DFT results

When wurtzite CdS in P63mc (+2% biaxial strain in the (10-10) plane, other dimensions held) is calculated with GGA-PBEsol, the mean NN distance is 2.554 Å, the minimum distance from Cd to its nearest neighbors is 2.554 Å and the maximum first-shell bond length around cadmium is 2.568 Å.
When hexagonal GaYCO in P63mc is calculated with DFT-LDA, the calculated direct band gap is 2.462 eV.
When In2GaP2As in Cm is calculated with GGA-PBEsol, the me* is 0.04 mₑ.
When CAuClSe in Cmcm (-1.5% biaxial strain in the (010) plane, other dimensions held) is calculated with DFT-LDA, the calculated direct band gap is 1.903 eV.